DFT results

Formula & Space group & Theory & Remark & Energy of mixing from TaNbMoMn and TaNbWMn in the F-43m structure [meV/atom] \\
\hline
Ta3Nb3Mo2WMn3 & Imm2 & r2SCAN-L & doubtful: it includes the strain energy of another functional's geometry & -0.362 \\